Q: What does r2SCAN0 give for a neutral Ag-on-Te antisite in Rb2Ag2SeTe (P-6m2) (24-atom cell) (remark: doubtful)?
A: The theoretical width of the largest electronic gap close to E_F is 1.292 eV.

Task: estimate the r2SCAN+D3(BJ) result for a neutral vacancy on the La sublattice (V_La) (site 2 of 3) in La3LuO6 (Pm) (30-site supercell).
Answer: theoretical width of the largest electronic gap close to E_F 2.869 eV and theoretical highest occupied to lowest unoccupied eigenvalue gap 0.396 eV

Task: estimate the DFT (r2SCAN) result for H substituting for O (site 1 of 4) in La3ScO6 (Cmc21) (1 in 24) (remark: doubtful: the cells may differ in a second way, such as a distortion that only some of them made, so their differences needn't come from the stated change).
Answer: theoretical width of the largest electronic gap close to E_F 3.791 eV and theoretical highest occupied to lowest unoccupied eigenvalue gap 0.157 eV

Q: What does hybrid DFT (HSE06) give for a neutral Se interstitial (Se_i) in ordered Hg0.375Zn0.625S0.625Se0.375 (P3m1) (48-site supercell)?
A: The theoretical width of the largest electronic gap close to E_F is 0.902 eV and the theoretical highest occupied to lowest unoccupied eigenvalue gap is 0.902 eV.

Task: estimate the DFT (r2SCAN) result for a neutral Cu vacancy in Ba2CuF6 (Cmce) (36-atom cell) (remark: doubtful: the moment doesn't fit the electron count, so bands are partly filled on this k-mesh).
Answer: theoretical width of the largest electronic gap close to E_F 4.516 eV and theoretical highest occupied to lowest unoccupied eigenvalue gap 0.000 eV

Experiment gives ZnS (P63mc) a band gap of 3.85 eV (4H).
Task: estimate the r2SCAN+rVV10 result for 4H-ZnS (P63mc).
Answer: theoretical width of the largest electronic gap close to E_F 2.690 eV and theoretical highest occupied to lowest unoccupied eigenvalue gap 2.690 eV

Q: What does DFT (PBEsol) give for BaSrAl4O8 (Imm2)?
A: The theoretical width of the largest electronic gap close to E_F is 4.369 eV and the theoretical highest occupied to lowest unoccupied eigenvalue gap is 4.369 eV.

Q: What does hybrid DFT (HSE06) give for a neutral Bi-on-Br antisite (Bi_Br) in a sheet of bismuth selenobromide (BiSeBr) (36-site supercell)?
A: The theoretical width of the largest electronic gap close to E_F is 1.126 eV, the theoretical highest occupied to lowest unoccupied eigenvalue gap is 1.126 eV and the net spin magnetisation per cell is 2 μ_B.

Q: What does hybrid DFT (HSE06) give for a neutral Cs-on-K antisite (Cs_K) in ordered Cs0.75K0.25Cl (Cmmm) (32-site supercell)?
A: The theoretical width of the largest electronic gap close to E_F is 6.150 eV and the theoretical highest occupied to lowest unoccupied eigenvalue gap is 6.150 eV.

In experiments on undoped In2Ge2O7 (C2/m), the band gap is 4.43 eV.
Task: estimate the OFR2 result for Ag incorporated on the Ge sublattice (Ag_Ge) in thortveitite-type indium germanate (1 out of 6) (remark: doubtful).
Answer: theoretical width of the largest electronic gap close to E_F 0.584 eV

Task: estimate the r2SCAN+rVV10 result for Fe incorporated on the Ti sublattice (Fe_Ti) in barium orthotitanate (Ba2TiO4) (P2_1/c) (1 out of 4).
Answer: theoretical width of the largest electronic gap close to E_F 1.088 eV and theoretical highest occupied to lowest unoccupied eigenvalue gap 1.088 eV

Task: estimate the hybrid DFT (HSE06) result for Ga5AlAs5Sb (Pm).
Answer: theoretical width of the largest electronic gap close to E_F 1.071 eV and theoretical highest occupied to lowest unoccupied eigenvalue gap 1.071 eV

As measured, MgSe (zincblende, F-43m) has a band gap of 4.0 eV.
Task: estimate the DFT (LDA) result for magnesium selenide (MgSe) (Pmmn).
Answer: theoretical width of the largest electronic gap close to E_F 2.494 eV and theoretical highest occupied to lowest unoccupied eigenvalue gap 2.494 eV

Task: estimate the GW (G0W0@r2SCAN) result for ZrSn3S4Se4 (C2/m).
Answer: theoretical width of the largest electronic gap close to E_F 0.859 eV and theoretical highest occupied to lowest unoccupied eigenvalue gap 0.859 eV

Task: estimate the HISS result for ordered LuTa0.5Nb0.5O4 (P2).
Answer: theoretical width of the largest electronic gap close to E_F 5.954 eV and theoretical highest occupied to lowest unoccupied eigenvalue gap 5.954 eV

Task: estimate the hybrid DFT (HSE06) result for Ga incorporated on the Sn sublattice (Ga_Sn) (site 1 of 4) in Mg3Sn5O8 (P4mm) (1 out of 10).
Answer: theoretical width of the largest electronic gap close to E_F 0.976 eV, theoretical highest occupied to lowest unoccupied eigenvalue gap 0.976 eV, net spin magnetisation per cell 1 μ_B and highest spin magnetic moment among all atomic sites 0.125 μ_B